[r2SCAN+D3(BJ)] ordered HfSnS1.5Te2Se0.5 in #6: average volume per atom = 28.3 Å^3/atom
[PBEsol] NiCuAl intermetallic, thin film exposing the (110) face, approximately 12 Å thick: vacuum work function = 4.85 eV
[PBEsol] tantalum niobium oxide (TaNbO5) in #6: average volume per atom = 13.7 Å^3/atom
[LAK] PbHfSi3O9 in #188 (remark: doubtful: it includes the strain energy of another functional's geometry): heat of formation = -3.07 eV atom⁻¹
[PBE] CoCu intermetallic in #164, (10-10) surface, t_film = 8.7 Å: net magnetization = 0.84 Bohr magnetons per atom
[PBEsol] ilmenite-type cadmium metastannate, (11-20) surface, t_film = 8.2 Å: surface energy = 1.15 J/m^2
[PBEsol] NiAg3 in P4/mmm, (110) surface, 4.0 Å film: vacuum work function = 4.81 eV
[PET-OMAD-S (machine-learned potential)] ordered SnGe0.5Si1.5N4 in #6: speed of sound (longitudinal, polycrystalline) = 6.833 km/s, S-wave velocity of the polycrystalline material = 3.714 km/s, θD from elastic constants = 530.3 K
[PBE] La6In2CO in #123, substitutional selenium impurity at the oxygen site, 1 out of 4: lattice parameter along the a axis = 5.238 angstrom, lattice parameter c = 10.52 angstrom, average nearest-neighbor distance at the 6-coordinate dopant site = 2.858 angstrom, relative change in volume per atom = 4.271 %
[r²SCAN] SnGe2Sb6S3Te9 in #8: calculated energy gap between occupied and unoccupied states = 0.158 eV
[MACE-MPA-0 (machine-learned potential)] cadmium tin oxide (Cd2Sn3O8) in #12 (remark: without LO-TO splitting): highest phonon wavenumber at q = 0 (without LO–TO splitting) = 609 cm-1
[PBE] Sc4C3N in #221, neutral carbon self-interstitial, 32 atoms per supercell: density of electronic states g(E) within roughly 0.4 eV on either side of the Fermi level = 0.502 states/eV per atom